Calculated properties

At the RPBE-D3//r²SCAN+rVV10 level, Cl2 on an amorphous HfO2 film surface with [OH] = 6.7 nm⁻² (molecularly adsorbed at 0.84 per nm²) (remark: not checked against measurements; one small patch, and a learned potential made the glass) shows an Ead (negative values indicate attraction to the surface) of -0.52 eV.